Q: What does one-shot HSE06 on r2SCAN+rVV10 orbitals and geometries give for a vacuum-separated ZrO₂ (001) slab containing 6 cation planes and constructed from the antipolar orthorhombic structure (space group Pbca) (indexed on a 10.1 × 5.3 × 5.1 Å cell, bare) (remark: not checked against measurements)?
A: The surface energy (mean of both faces) is 1.67 J/m², the energy relative to the bulk monoclinic (P21/c) phase is 515.3 meV per cation and the energy of the crystal that it was cut from relative to the bulk monoclinic (P21/c) phase is 54.5 meV per cation.